LaY5P6 (C2/m, No. 12) / hybrid DFT (HSE06) (remark: doubtful: it includes the strain energy of another functional's geometry) / energy of formation: -1.8 eV/atom
Y2CoZn (P4/mmm, No. 123) / OFR2 (remark: doubtful: it includes the strain energy of another functional's geometry) / energy of formation: -0.3 eV/atom
ScIn2Ga3N6 (P3m1) / hybrid DFT (HSE06) (remark: doubtful: it includes the strain energy of another functional's geometry) / energy of formation: -0.5 eV/atom
IrNi6Cu3Ag2 (Immm) / PET-OMat-S (machine-learned potential) / energy of formation: 0.2 eV/atom